First-principles data

r2SCAN+rVV10 gives Mg and Ti co-doped wurtzite AlN (16.7% and 16.7% of cation sites, respectively) ((0001) film, equibiaxial strain +3%, one SQS realization (Al32Mg8Ti8N48), single polarization domain) (remark: not checked against measurements) a piezoelectric constant e31 of -0.47 C/m², a piezoelectric constant e15 of -0.05 C/m² and a piezoelectric constant e31,f of a clamped film of -2.92 C/m².

LDA predicts that polar orthorhombic (Pca21) Hf0.5Zr0.5O2 with Er on 12.5% of the cation sites and compensating vacancies on 3.12% of the O sites (stress-free, one quasi-random Hf14Zr14Er4O62 cell, single domain, axis 1 the long one and 3 along the polarization as counted from fluorite) (remark: not checked against measurements) has a piezoelectric constant e31 of 0.61 C/m², a piezoelectric constant e32 of -1.05 C/m², a piezoelectric constant e15 of 0.31 C/m² and a piezoelectric constant e24 of 0.94 C/m².

r2SCAN gives wurtzite GaN with Ca on 16.7% of the cation sites and Si on 16.7% of the cation sites (stress-free, one quasi-random Ga32Ca8Si8N48 cell, single domain) (remark: not checked against measurements) a piezoelectric constant e31 of -0.45 C/m², a piezoelectric constant e15 of -0.29 C/m² and a piezoelectric constant e31,f of a clamped film of -0.65 C/m².

LDA gives polar orthorhombic (Pca21) HfO2 with Ti on 12.5% of the cation sites (stress-free, one Hf28Ti4O64 SQS, monodomain, 1 = long axis, 3 = polarization direction with fluorite as the nonpolar reference) (remark: not checked against measurements) a piezoelectric constant e31 of -1.89 C/m², a piezoelectric constant e32 of -1.64 C/m², a piezoelectric constant e15 of -0.33 C/m² and a piezoelectric constant e24 of 0.82 C/m².

PBEsol predicts that the polar orthorhombic Pca2_1 phase of HfO2 with 12.5% of its cations replaced by Y clustered on neighbouring sites and 3.12% of its O sites vacant for charge compensation (stress-free Hf28Y4O62 cell, monodomain, 1 = long axis, 3 = polarization direction with fluorite as the nonpolar reference) (remark: not checked against measurements) has a piezoelectric constant e31 of 0.50 C/m², a piezoelectric constant e32 of -1.00 C/m², a piezoelectric constant e15 of 0.29 C/m² and a piezoelectric constant e24 of 0.83 C/m².

r2SCAN+rVV10 predicts that Hf0.5Zr0.5O2 with tungsten on 12.5% of its cation sites and charge-compensating vacancies on 6.25% of its cation sites, in the polar orthorhombic Pca2_1 phase (stress-free, one Zr14Hf12W4O64 SQS, monodomain, 1 = long axis, 3 = polarization direction with fluorite as the nonpolar reference) (remark: not checked against measurements; the polar phase is strongly distorted) has a piezoelectric constant e31 of -1.62 C/m², a piezoelectric constant e32 of -0.92 C/m², a piezoelectric constant e15 of -0.27 C/m² and a piezoelectric constant e24 of 0.19 C/m².

PBEsol gives wurtzite AlN with B on 16.7% of the cation sites ((0001) film at -3% biaxial strain, one quasi-random Al40B8N48 cell, single domain) (remark: not checked against measurements; linear only in small strains) a piezoelectric constant e31 of -0.79 C/m², a piezoelectric constant e15 of -0.53 C/m² and a piezoelectric constant e31,f of a clamped film of -0.52 C/m².

PBEsol gives vacancy-compensated Ca-doped Pca2₁ ZrO2, Ca on 3.12% of cation sites and vacancies on 1.56% of O sites (coherently strained (001) film, -2% biaxial, disorder represented by one Zr31CaO63 quasirandom cell, single ferroelectric domain, 1-axis long, 3-axis parallel to the fluorite-referenced polarization) (remark: not checked against measurements) a piezoelectric constant e31 of -0.43 C/m², a piezoelectric constant e32 of -1.88 C/m², a piezoelectric constant e15 of 0.00 C/m² and a piezoelectric constant e24 of 0.85 C/m².

PBEsol predicts that vacancy-compensated Ba-doped Pca2₁ Hf0.5Zr0.5O2, Ba on 6.25% of cation sites and vacancies on 3.12% of O sites (coherently strained (001) film, -2% biaxial, disorder represented by one Hf15Zr15Ba2O62 quasirandom cell, single ferroelectric domain, 1-axis long, 3-axis parallel to the fluorite-referenced polarization) (remark: not checked against measurements) has a piezoelectric constant e31 of -0.84 C/m², a piezoelectric constant e32 of -1.96 C/m², a piezoelectric constant e15 of -0.08 C/m² and a piezoelectric constant e24 of 0.63 C/m².

HSE06 gives vacancy-compensated Al-doped Pca2₁ ZrO2, Al on 6.25% of cation sites and vacancies on 1.56% of O sites (stress-free, one Zr30Al2O63 SQS, monodomain, 1 = long axis, 3 = polarization direction with fluorite as the nonpolar reference) (remark: not checked against measurements) a piezoelectric constant e31 of -1.25 C/m², a piezoelectric constant e32 of -1.64 C/m², a piezoelectric constant e15 of -0.18 C/m² and a piezoelectric constant e24 of 0.97 C/m².

r2SCAN gives Li and Ta co-doped wurtzite GaN (12.5% and 12.5% of cation sites, respectively) (zero stress, one Ga36Li6Ta6N48 special quasirandom structure (SQS), single-domain) (remark: not checked against measurements) a piezoelectric constant e31 of -0.50 C/m², a piezoelectric constant e15 of -0.18 C/m² and a piezoelectric constant e31,f of a clamped film of -0.33 C/m².

PBEsol predicts that Zn0.67Mg0.33O (wurtzite), Sn content 2.08% of cation sites, compensating cation vacancies 2.08% of cation sites (zero stress, one Zn30Mg16SnO48 special quasirandom structure (SQS), single-domain) (remark: not checked against measurements; linear only in small strains) has a piezoelectric constant e31 of -0.54 C/m², a piezoelectric constant e15 of -0.42 C/m² and a piezoelectric constant e31,f of a clamped film of -2.00 C/m².

PBEsol predicts that polar orthorhombic (Pca21) HfO2 with Ba on 3.12% of the cation sites and compensating vacancies on 1.56% of the O sites ((111) film at +3% biaxial strain, one quasi-random Hf31BaO63 cell, single domain, axis 1 the long one and 3 along the polarization as counted from fluorite) (remark: not checked against measurements) has a piezoelectric constant e31 of -4.46 C/m², a piezoelectric constant e32 of -2.56 C/m², a piezoelectric constant e15 of -0.77 C/m² and a piezoelectric constant e24 of 0.36 C/m².

r2SCAN gives vacancy-compensated Al-doped Pca2₁ ZrO2, Al on 18.8% of cation sites and vacancies on 4.69% of O sites (stress-free, one Zr26Al6O61 SQS, monodomain, 1 = long axis, 3 = polarization direction with fluorite as the nonpolar reference) (remark: not checked against measurements; the polar phase is strongly distorted) a piezoelectric constant e31 of -0.44 C/m², a piezoelectric constant e32 of -1.03 C/m², a piezoelectric constant e15 of 0.00 C/m² and a piezoelectric constant e24 of 1.13 C/m².

PBEsol predicts that vacancy-compensated Ga-doped Pca2₁ ZrO2, Ga on 6.25% of cation sites and vacancies on 1.56% of O sites (coherently strained (111) film, -1% biaxial, disorder represented by one Zr30Ga2O63 quasirandom cell, single ferroelectric domain, 1-axis long, 3-axis parallel to the fluorite-referenced polarization) (remark: not checked against measurements; the polar phase is strongly distorted) has a piezoelectric constant e31 of -0.46 C/m², a piezoelectric constant e32 of -2.01 C/m², a piezoelectric constant e15 of -0.13 C/m² and a piezoelectric constant e24 of 1.28 C/m².

PBEsol gives polar orthorhombic (Pca21) HfO2 with La on 12.5% of the cation sites, Ti on 6.25% of the cation sites and compensating vacancies on 3.12% of the O sites (stress-free, one quasi-random Hf26La4Ti2O62 cell, single domain, axis 1 the long one and 3 along the polarization as counted from fluorite) (remark: not checked against measurements; the polar phase is strongly distorted) a piezoelectric constant e31 of -0.81 C/m², a piezoelectric constant e32 of -0.56 C/m², a piezoelectric constant e15 of -0.22 C/m² and a piezoelectric constant e24 of 0.45 C/m².

r2SCAN+rVV10 predicts that polar orthorhombic (Pca21) Hf0.5Zr0.5O2 with Ge on 6.25% of the cation sites and Ti on 6.25% of the cation sites (stress-free, one quasi-random Hf14Zr14Ge2Ti2O64 cell, single domain, axis 1 the long one and 3 along the polarization as counted from fluorite) (remark: not checked against measurements) has a piezoelectric constant e31 of -3.38 C/m², a piezoelectric constant e32 of -2.34 C/m², a piezoelectric constant e15 of -0.48 C/m² and a piezoelectric constant e24 of 0.84 C/m².

LDA gives wurtzite-structure GaN with 33.3% of its cation sites occupied by La ((0001) film, equibiaxial strain -2%, one SQS realization (Ga32La16N48), single polarization domain) (remark: not checked against measurements) a piezoelectric constant e31 of -1.03 C/m², a piezoelectric constant e15 of -0.75 C/m² and a piezoelectric constant e31,f of a clamped film of -1.18 C/m².

HSE06 predicts that Be and Zr co-doped wurtzite AlN (12.5% and 12.5% of cation sites, respectively) (zero stress, one Al36Be6Zr6N48 special quasirandom structure (SQS), single-domain) (remark: not checked against measurements; linear only in small strains) has a piezoelectric constant e31 of -0.74 C/m², a piezoelectric constant e15 of -0.21 C/m² and a piezoelectric constant e31,f of a clamped film of -1.42 C/m².

r2SCAN+rVV10 predicts that polar orthorhombic (Pca21) Hf0.5Zr0.5O2 with Ti on 6.25% of the cation sites (coherently strained (001) film, -3% biaxial, disorder represented by one Hf15Zr15Ti2O64 quasirandom cell, single ferroelectric domain, 1-axis long, 3-axis parallel to the fluorite-referenced polarization) (remark: not checked against measurements) has a piezoelectric constant e31 of -0.80 C/m², a piezoelectric constant e32 of -2.00 C/m², a piezoelectric constant e15 of -0.02 C/m² and a piezoelectric constant e24 of 0.94 C/m².

r2SCAN+rVV10 predicts that the polar Pca2₁ phase of Hf0.5Zr0.5O2 with 6.25 cat.% La and 6.25 cat.% P (stress-free, one Hf14Zr14La2P2O64 SQS, monodomain, 1 = long axis, 3 = polarization direction with fluorite as the nonpolar reference) (remark: not checked against measurements; the polar phase is strongly distorted; a more distorted form of the stress-free polar phase is lower) has a piezoelectric constant e31 of -0.03 C/m², a piezoelectric constant e32 of -5.06 C/m², a piezoelectric constant e15 of 0.33 C/m² and a piezoelectric constant e24 of 0.28 C/m².

PBEsol predicts that polar orthorhombic (Pca21) ZrO2 with Sr on 6.25% of the cation sites and compensating vacancies on 3.12% of the O sites ((001) film at -2% biaxial strain, one quasi-random Zr30Sr2O62 cell, single domain, axis 1 the long one and 3 along the polarization as counted from fluorite) (remark: not checked against measurements) has a piezoelectric constant e31 of -0.46 C/m², a piezoelectric constant e32 of -2.17 C/m², a piezoelectric constant e15 of -0.05 C/m² and a piezoelectric constant e24 of 0.69 C/m².

r2SCAN gives vacancy-compensated Sc-doped Pca2₁ Hf0.5Zr0.5O2, Sc on 12.5% of cation sites and vacancies on 3.12% of O sites (stress-free, one Hf14Zr14Sc4O62 SQS, monodomain, 1 = long axis, 3 = polarization direction with fluorite as the nonpolar reference) (remark: not checked against measurements) a piezoelectric constant e31 of -0.09 C/m², a piezoelectric constant e32 of -1.37 C/m², a piezoelectric constant e15 of 0.00 C/m² and a piezoelectric constant e24 of 0.74 C/m².

r2SCAN predicts that polar orthorhombic (Pca21) HfO2 with Ti on 18.8% of the cation sites (stress-free, one Hf26Ti6O64 SQS, monodomain, 1 = long axis, 3 = polarization direction with fluorite as the nonpolar reference) (remark: not checked against measurements) has a piezoelectric constant e31 of -5.87 C/m², a piezoelectric constant e32 of -3.33 C/m², a piezoelectric constant e15 of -1.11 C/m² and a piezoelectric constant e24 of 0.45 C/m².